Simulation summary

Ga2O3 (amorphous), O atom (bonded to 3 Ga; 2.53 Å from the defect) at an O vacancy holding one H (charge -1; as H on metal; the missing O was bonded to 3 Ga; nearest metals Ga at 1.8 Å, Ga at 1.9 Å, Ga at 2.4 Å, Ga at 3.3 Å and Ga at 3.6 Å)
functional: DFT (r2SCAN)
remark: not checked against measurements; a learned potential made the glass; metals trap two of the electrons, and in HSE06 such forms are almost never as stable as charge +1; without the cell's charged background, about 0.2 eV higher per unit of positive charge; with the core hole its sign may differ
initial-state O 1s core-level binding energy shift relative to the O average in the defect-free film: 0.11 eV
initial-state contribution to the O 1s binding energy shift, referenced to the same atom with no defect present: 0.13 eV